First-principles data

Calculations on TaK<sub>3</sub>TeSe<sub>3</sub> (R3m) with r2SCAN+rVV10 yield a C11 of 24.8 GPa, a C12 of 13.5 GPa, a C13 of 15.5 GPa, a C33 of 28.1 GPa, a C44 of 14.8 GPa and a C14 of -2.4 GPa.

With r2SCAN+rVV10, we obtain for Tl<sub>2</sub>KCs<sub>3</sub>H<sub>6</sub> (P-3m1) a C11 of 32.1 GPa, a C12 of 8.2 GPa, a C13 of 6.9 GPa, a C33 of 30.0 GPa, a C44 of 10.9 GPa and a C14 of 0.1 GPa.